DFT results

cubic H2La was studied in r²SCAN, where its density of states within about 0.2 eV of the Fermi level equals 0.302 states/eV per atom and its mean Fermi velocity equals 5.366 10⁵ m/s.
Within r²SCAN+rVV10, 3R β-In2Se3 (remark: doubtful) is found to have a density of states within about 0.2 eV of the Fermi level of 0.052 states/eV per atom.
Within PBEsol, HgLi4PbRh2 in R3m (on the lattice of Li4Rh2ZnPb) is found to have a density of states within about 0.2 eV of the Fermi level of 0.330 states/eV per atom.
Within PBE, Ge2SiSn in P3m1 (-1% biaxial strain in the (0001) plane) is found to have a density of states within about 0.2 eV of the Fermi level of 0.089 states/eV per atom, an energy relative to the unstrained cell of 2.420 meV/atom and a mean in-plane stress, positive in tension of -1.399 GPa.
CN4Zr5 in R-3m was studied in RPBE, where its density of states within about 0.2 eV of the Fermi level equals 0.337 states/eV per atom.
Within PBE, κ-carbide AlCFe3 (+1.5% uniaxial strain along [001]) is found to have a density of states within about 0.2 eV of the Fermi level of 0.954 states/eV per atom, a spin polarisation near the Fermi level of -53.83 % and a largest spin moment on one atom of 1.065 μB.
Within PBEsol, a free-standing 2D crystal of S2Se2SnTi is found to have a density of states within about 0.2 eV of the Fermi level of 0.203 states/eV per atom.
Within r²SCAN, N3TaWZr in P3m1 (at 10 GPa) is found to have a density of states within about 0.2 eV of the Fermi level of 0.412 states/eV per atom.